Simulation summary

At the RPBE level, a Ge dangling bond (backed by two Si and one Ge) near the interface of SiO2 on relaxed Si0.25Ge0.75(001) (1.4 Å into the Si0.25Ge0.75 from interface 1, total charge 0, reaction: Ge• + H2O → Ge-OH + H) (remark: one path at one site in one model; the released atom ends up bonded, not free; not checked against measurements) shows a ΔE‡ (forward) of 1.35 eV, a back-reaction barrier, E<sub>b</sub>,rev of 0.80 eV and a ΔE = E<sub>final</sub> − E<sub>initial</sub> of 0.55 eV. According to PBE0-D3(BJ)/SMD//B3LYP-D4, the Si-N cleavage reaction in silicon nitride wet etching by aqueous H<sub>2</sub>PO<sub>4</sub>⁻ (model cluster Si(NHSiH<sub>3</sub>)<sub>2</sub>F-NHSiH<sub>3</sub>) (3 additional explicit water molecules, 1 M etchant, associative mechanism) (remark: this method missed its lab check) has a relative Gibbs energy of the pre-reactive complex (25 °C, separated reactants as zero) of 14.8 kJ/mol, a Gibbs free energy change at 25 °C from the separated reactants to transition state 1 (Si-O bond-forming step) of 39.1 kJ/mol, a G(first intermediate, adduct) − G(separated reactants) at 25 °C of 19.5 kJ/mol, a relative free energy of the second transition structure (H transfer) at 25 °C, with the sum of the isolated reactants set to zero of 27.5 kJ/mol, a Gibbs energy ΔG of the 2nd intermediate (addition complex) relative to the infinitely separated reactants at 25 °C of 4.2 kJ/mol and a Gibbs free energy change from the isolated reactants to transition state 3 (silicon–nitrogen bond scission) at 25 °C of 7.1 kJ/mol. According to optB88-vdW//rev-vdW-DF2, the reaction Rh(Me-amd)* → Rh(CH3NC(CH2)NCH3)* + H* on Si-terminated MnP-type RhSi(011) (axes b < a < c) (Me-amd: N,N'-dimethylacetamidinate) (remark: the same calculation in rev-vdW-DF2 missed its lab check) has an activation energy (E<sub>a</sub>) relative to the adsorbed reactant state of 1.34 eV. According to RPBE//r²SCAN+rVV10, initially bare Al(110), after adsorbing 1.1 H per nm² (0.90 nm² cell) (remark: r2SCAN+rVV10 missed its lab check on level shifts) has a φ of 4.23 eV and a change in work function from the unmodified surface of 0.21 eV. According to ωB97M-V/SMD//B3LYP-D4 with no outer waters, aqueous [Pb(C3H2O4)(H2O)3] (distorted seesaw, singlet, ligand bound by 1 carboxyl O; ligand, in any protonation state: malonate) has a Wiberg bond order of the Pb–O(carboxyl) bond of 0.36, a min. Pb–O(aqua) Wiberg bond order (WBO) of 0.22 and a largest Pb–water Wiberg bond order of 0.29. At the LDA level, polar orthorhombic (Pca21) ZrO2 with Mo on 6.25% of the cation sites and compensating vacancies on 3.12% of the cation sites (stress-free, one quasi-random Zr29Mo2O64 cell, single domain, axis 1 the long one and 3 along the polarization as counted from fluorite) (remark: not checked against measurements) shows a stiffness matrix element C44 of 81 GPa, a stiffness matrix element C55 of 86 GPa and a stiffness matrix element C66 of 120 GPa. At the RPBE//rev-vdW-DF2 level, Al(CH<sub>3</sub>)F<sub>2</sub>(ads) → AlF<sub>2</sub>(ads) + CH<sub>3</sub>(ads) on RuAl(100) with Al termination (remark: this method puts whole depositions too far uphill) shows a reaction energy at infinite separation of the adsorbed species of 0.82 eV. At the DD-r²SCAN level, a vacancy of O in wurtzite ZnO (space group P63mc) (in its lowest form at each charge) (remark: not checked against measurements) shows a lowest principal value of the force dipole tensor at defect charge q = +2, Fermi level at the top of the valence band (positive when it dilates the crystal) of 11.7 eV, an intermediate principal component of the defect elastic dipole in charge state +2, Fermi energy at the valence-band maximum, positive for a defect that expands the host of 15.0 eV and an elastic dipole tensor, max. principal value (q = +2, E<sub>F</sub> at VBM, > 0 for expansion) of 15.0 eV. At the r²SCAN on r²SCAN+rVV10 geometries level, an F atom (in F4H2MoN; bonded to Mo; accepting an H bond from N; one of 3 alike) of the adsorbed product of the step N-MoF5* + NH3 → N-MoF4(NH2)* + HF (earlier: MoF6 binds at N-H and loses F as HF) on β-Si<sub>3</sub>N<sub>4</sub>(0001) surface with 6.0 NH<sub>2</sub> and 6.0 NH groups per nm² (areal coverage of 0.67 per square nanometer) (remark: the product may have lower forms) shows a net Bader charge of the fluorine atom in the ground state of -0.67 e, a Bader atomic charge q(F) in the core-hole final state, hole charge counted of 0.01 e, an adsorbate Bader electron gain in the core-hole state (overstates charge transfer) of 0.23 and a max–min spread in initial-state F 1s chemical shifts among like atoms of 0.55 eV. According to PBE0-D3(BJ)//ωB97X-D3(BJ), the splitting of a free LuOCl molecule into neutral LuO and Cl fragments (remark: not checked against measurements) has a bond dissociation energy at 0 K of 4.36 eV. According to r²SCAN+rVV10, SiMe3(NHSiMe3) adsorbed on hydroxylated anatase TiO2(001), with 4.7 terminal OH per nm² (non-dissociative adsorption, θ = 0.78 nm⁻²) (remark: the real surface's reconstruction is left out) has an E<sub>def</sub>,surf of 0.19 eV, an adsorbate strain energy (distortion/interaction analysis) of 0.13 eV, an adsorbate-surface interaction energy E<sub>int</sub> at the adsorbed geometry of -1.31 eV and a nonlocal dispersion contribution to the adsorption energy of -0.48 eV. According to transition-state theory on rev-vdW-DF2//r²SCAN+rVV10, Mo(CO)6 adsorbed on a full inhibitor layer of butanal (bound by butanal → C4H7O* + ½ H2; 5.9 per nm²) on bare Mo(110) (1.54 nm² cell, gas at 10 Pa) (remark: not checked against measurements; with estimated vibrations) has a log10 θ<sub>eq</sub> of the intact molecule at 250 °C, neglecting reactions of -9.6.